Computed values

Q: What does DFT-PBEsol give for the (110) surface of SrSc4Zn5 in P4/mmm (7.2 Å film)?
A: The work function φ is 3.59 eV.

Q: What does DFT-PBEsol give for a (10-11) slab of Mg<sub>2</sub>Sc<sub>2</sub>Ag<sub>3</sub> in #166 (8.1 Å film)?
A: The work function φ is 3.62 eV.

Task: estimate the DFT-r2SCAN result for a (100) thin film of MgScZr (about 8 Å thick, with Li for the outermost Mg).
Answer: work function φ 3.09 eV

Task: estimate the DFT-r2SCAN result for the (100) surface of CaLa2As2 in P4/mbm (4.0 Å film).
Answer: work function φ 3.07 eV